{"formula": "Sn5Ge7", "sg": "P3", "case": "substitutional Ga impurity at the Sn site (GaSn) (next to 1 Ge and 3 Sn), 1/15 substitution", "xc": "DFT-r2SCAN", "lattice constant a [Å]": 7.336, "c lattice constant [Å]": 7.048, "average distance from the dopant site to its 4 nearest neighbors [Å]": 2.575, "ΔV/V (per-atom volumes) [%]": -1.395}
{"formula": "Ba5Au2Ga", "sg": "Fmmm", "case": "Li substituting for Au, 1 in 8", "xc": "DFT-PBEsol", "lattice constant a [Å]": 12.35, "b-axis lattice constant [Å]": 12.30, "c lattice constant [Å]": 15.55, "avg. dopant–NN distance [Å]": 2.642, "ΔV/V (per-atom volumes) [%]": 1.017}
{"formula": "ordered In0.5Al0.5Se", "sg": "P-1", "case": "(100) surface plane, film thickness 4.9 Å", "xc": "HISS", "CBM depth below vacuum [eV]": 3.47}
{"formula": "LaFeSi2", "sg": "Cmcm", "case": "(100) surface, 10.3 Å film", "xc": "BEEF-vdW", "work function φ [eV]": 3.91}
{"formula": "Cr2Pd3Pt5", "sg": "Pm", "xc": "DFT-r2SCAN", "remark": "not the ground state", "density ρ [g/cm³]": 15.56, "average nearest-neighbour interatomic distance [Å]": 2.742, "lattice constant a [Å]": 6.170, "b-axis lattice constant [Å]": 3.921, "c lattice constant [Å]": 6.170, "β (conventional cell) [degrees]": 90.18}
{"formula": "Zr2TiS6", "case": "neutral S vacancy (next to 2 Ti and 1 Zr) in a sheet, 27-atom cell", "xc": "DFT-r2SCAN", "VBM depth below vacuum [eV]": 5.34}
{"formula": "Sn7Ge4Si", "sg": "P3m1", "case": "neutral Sn vacancy (VSn) (site 7 of 7), 36-atom supercell, elemental reference states", "xc": "DFT-PBEsol", "formation energy E_f [eV]": 2.25}
{"formula": "PdSbF6", "sg": "Fm-3m", "xc": "r2SCAN+SOC", "near-Fermi-level density of states (DOS, window half-width ≈ 0.4 eV) [states/eV per atom]": 0.497}
{"formula": "CaMgCu", "sg": "P4/nmm", "case": "substitutional Au impurity at the Cu site (AuCu), doped with 25% gold", "xc": "LDA (VWN)", "near-Fermi-level density of states (DOS, window half-width ≈ 0.4 eV) [states/eV per atom]": 0.569}
{"formula": "TaMoB", "sg": "Cmcm", "case": "(001) surface plane, film thickness 7.9 Å", "xc": "DFT-HSE06", "remark": "doubtful: it includes the strain energy of another functional's geometry", "surface energy per unit area [J m-2]": 3.90}
{"formula": "MoSn2O6", "sg": "P4_2/mnm", "case": "(001) surface plane, film thickness 14.6 Å", "xc": "DFT-r2SCAN", "surface energy per unit area [J m-2]": 0.61}
{"formula": "Al4Nb3C6", "sg": "R-3m", "case": "neutral antisite Al on the Nb sublattice (AlNb) (site 1 of 2), calculated in a cell of 52 atoms", "xc": "DFT (LDA)", "near-Fermi-level density of states (DOS, window half-width ≈ 0.4 eV) [states/eV per atom]": 0.237}
{"formula": "ScSbTe", "sg": "Pnma", "case": "(100) surface plane, film thickness 15.0 Å", "xc": "DFT-r2SCAN", "work function φ [eV]": 4.84}
{"formula": "NbPd", "sg": "C2/m", "case": "(100) surface plane, film thickness 13.6 Å", "xc": "MS1", "near-Fermi-level density of states (DOS, window half-width ≈ 0.2 eV) [states/eV per atom]": 0.884}
{"formula": "LiYS2", "sg": "I41/amd", "case": "(110) surface, 9.5 Å film", "xc": "DFT-r2SCAN", "CBM depth below vacuum [eV]": 2.88}
{"formula": "Sr2P", "sg": "Fd-3m", "case": "(110) surface plane, film thickness 11.0 Å", "xc": "DFT-PBEsol", "near-Fermi-level density of states (DOS, window half-width ≈ 0.2 eV) [states/eV per atom]": 0.406}
{"formula": "Ti2AlN MAX phase", "case": "substitutional Na impurity at the Al site (NaAl), 1/8 substitution", "xc": "SCAN+rVV10", "near-Fermi-level density of states (DOS, window half-width ≈ 0.4 eV) [states/eV per atom]": 0.489}
{"formula": "Y3Au4Si4", "sg": "Immm", "case": "neutral Au-on-Si antisite (3-fold site), 33-atom cell, from the pure elements", "xc": "DFT-r2SCAN", "formation energy E_f [eV]": 0.89}
{"formula": "La3Cu2BiO8", "sg": "P4mm", "case": "Au substituting for Cu (site 1 of 2), 1 in 4", "xc": "DFT-r2SCAN", "lattice constant a [Å]": 4.013, "c lattice constant [Å]": 12.60, "average distance from the dopant site to its 4 nearest neighbors [Å]": 2.063, "ΔV/V (per-atom volumes) [%]": 1.883}
{"formula": "B2 NiAl", "sg": "Pm-3m", "case": "substitutional Pt impurity at the Al site (PtAl), 1/16 substitution", "xc": "r2SCAN-L", "substitutional energy [eV]": 0.68}
{"formula": "chalcopyrite-type ZnSnSb2", "case": "substitutional Si impurity at the Sn site (SiSn), 1/8 substitution", "xc": "DFT-r2SCAN", "remark": "doubtful: the k-mesh, or the interpolation on it, may be too coarse", "lattice constant a [Å]": 6.330, "c lattice constant [Å]": 12.41}
{"formula": "Pt8PdCu2", "sg": "C2/m", "case": "(100) surface plane, film thickness 13.4 Å", "xc": "DFT-PBEsol", "near-Fermi-level density of states (DOS, window half-width ≈ 0.2 eV) [states/eV per atom]": 1.379}
{"formula": "Fe4Co4PtNi", "sg": "Amm2", "case": "(010) surface, 3.6 Å film", "xc": "PBEsol+DMFT", "largest screened d-shell local moment in the paramagnetic phase [μ_B]": 2.685, "largest equal-time local magnetic moment of any d shell [μ_B]": 2.853}
{"formula": "Cd4HgO5", "sg": "C2/m", "xc": "r2SCAN+D3(BJ)", "E_form [eV/atom]": -1.08}